Calculated properties

## [Hf(OH)2(H2O)6]²⁺ + C6H6O ⇌ [Hf(C6H5O)(OH)(H2O)6]²⁺ + H2O in water, ligand, in any protonation state: phenolate
r²SCAN-D4/SMD//B3LYP-D4 with 12 explicit outer waters results
remark: not checked against measurements, and ωB97M-V/SMD's mean absolute error on binding constants is 2.5 log units
log10 of the equilibrium constant at 25 °C: 2.1

## H-H bond scission in adsorbed H2 to give 2 H* on Ir(111) precovered by 5.8 N nm⁻², 1.03 nm² of surface per periodic cell
rev-vdW-DF2 results
remark: this method missed its lab check on clean surfaces' barriers; the saddle is mainly another motion than the bond's breaking; the clean surface's value is doubtful
energy of the transition state less that on the clean surface, both relative to the gas: -0.06 eV

## Mg at the coincidence interface of Ru(0001) with N-terminated TiN(111), substituting on the most compressed Ru site, one solute atom per 1.01 nm², matched at 16:13 surface cells, rotated by 13.9°, TiN strained by 0.3% and 0.3%
r2SCAN results
remark: not checked against measurements; an idealized interface, with no sites tried inside the TiN
segregation energy from a substitutional site in bulk Ru (negative if bound): -1.86 eV

## amorphous In-Ga oxide (In:Ga = 1:2), O atom (neighbours Ga at 1.80 Å (which has 4 O), Ga at 1.87 Å (5 O), In at 2.19 Å (6 O); 2.49 Å from the defect) at an O vacancy (charge +2; the missing O was bonded to 2 In and 2 Ga; nearest metals In at 2.1 Å, Ga at 2.4 Å, Ga at 2.5 Å, In at 2.5 Å and Ga at 3.6 Å)
r²SCAN with a full core hole results
remark: such values missed their lab check; a learned potential made the glass
shift of the onset of the O K-edge absorption (relative to the same atom without the defect): -0.28 eV
shift of the centroid of the O K-edge absorption (relative to the same atom without the defect): -0.34 eV